At the HSE06 on r2SCAN geometries level, a Zn atom (bonded to 4 O; 3.28 Å from the defect) at an O vacancy holding one H (charge +1; as H on metal; the missing O was bonded to 3 In and 1 Zn; nearest metals In at 2.0 Å, Zn at 2.3 Å, In at 2.4 Å, In at 2.5 Å and Zn at 2.8 Å) in amorphous In-Ga-Zn oxide (In:Ga:Zn = 2:1:3) (remark: such values missed their lab check; a learned potential made the glass; the sign means little, as η is near 1) shows a nuclear quadrupole coupling constant C_Q of ⁶⁷Zn of 24.4 MHz.

At the r2SCAN+rVV10 level, the etch step PF3(g) → F (on 1 Ga) + PF2 (on 1 As) (PF3 breaking its P-F bond) on unpassivated GaAs(110) surface (1.35 nm² cell) (remark: so low a frequency is only rough) shows a lower limit of the transition-state imaginary vibrational frequency of 48 cm-1.

At the HSE06 level, cobalt on the lanthanum site (Co$_{\mathrm{La}}$) in hexagonal lanthana (net spin 3 μB at charge -1 and 2 μB at charge -2, in a metastable form at charge -1) (remark: it has rearranged away from the named sites; such values missed their lab check) shows an energy released on relaxing charge state -1 from the equilibrium geometry of charge state -2 to its own of 1.16 eV, a Huang–Rhys S of the final charge state -1 after a vertical transition at the geometry of charge state -2 of 36, an energy of the effective phonon mode at charge -1, 1D configuration coordinate for the -1/-2 transition of 27 meV, an energy released on relaxing charge state -2 from the equilibrium geometry of charge state -1 to its own of 1.12 eV, a Huang–Rhys S of the final charge state -2 after a vertical transition at the geometry of charge state -1 of 36 and an energy of the effective phonon mode at charge -2, 1D configuration coordinate for the -1/-2 transition of 26 meV.

At the r2SCAN+rVV10 level, wurtzite GaN co-doped with Be (16.7% of cation sites) and Zr (16.7% of cation sites) (stress-free, one quasi-random Ga32Be8Zr8N48 cell, uniform polarization reversal through the layered hexagonal structure) (remark: this method missed its lab check; real films switch at far lower fields) shows an intrinsic coercive field for forward switching, from the steepest slope of the energy path of 25.5 MV/cm and an intrinsic switching field from the maximum slope of the energy path, backward of 24.8 MV/cm.

According to r2SCAN, Ba,Nb co-doped antipolar orthorhombic Pbca HfO$_2$ with 6.25% Ba and 12.5% Nb on the cation sites (stress-free, one quasi-random Hf26Nb4Ba2O64 cell) (remark: not checked against measurements) has an energy referenced to the polar Pca21 structure of -16.9 meV per formula unit.

At the RPBE on r2SCAN geometries level, Ti-site Mn at the energy barrier top for 1/3[$\bar{1}$2$\bar{1}$0] shear on (10$\bar{1}$0) in titanium in P6$_3$/mmc (remark: not checked against measurements) shows a segregation energy at the site closest to the fault plane (negative = bound) of 0.064 eV and an E$_{seg}$ at the most stable site near the fault, negative for binding of -0.114 eV.

According to ωB97M-V/C-PCM//B3LYP-D4, oxidation of the Ge-Ge bond of cluster-model germanium, Ge(GeH$_3$)$_2$(OH)-GeH$_3$, by peracetic acid (PAA) with added HF in water (3 further explicit waters, etchant at 1 mol/L, its parts already together, multistep oxidation) (remark: this method missed its lab check) has a ΔG of the reactant complex vs. separated reactants (25 °C) of 16.3 kJ/mol, a Gibbs free energy of the intermediate (adduct) relative to the separated reactants at 25 °C of 16.9 kJ/mol and a G(product complex) − G(separated reactants) at 25 °C of -344.3 kJ/mol.

At the optB88-vdW//rev-vdW-DF2 level, the reaction 3 Hf(N(CH3)2)4(g) + SiCl4(g) → Hf2Si(s) + HfCl4(g) + 12 CH3NCH2(g) + 6 H2(g) (remark: this method missed its lab check, putting depositions too far uphill) shows an E$_{elec}$(products) − E$_{elec}$(reactants) of 15.69 eV, a reaction free energy at 200 °C with each gas at 1 bar of 3.53 eV, a reaction free energy at 300 °C with each gas at 1 bar of 1.41 eV and a reaction free energy at 400 °C with each gas at 1 bar of -0.71 eV.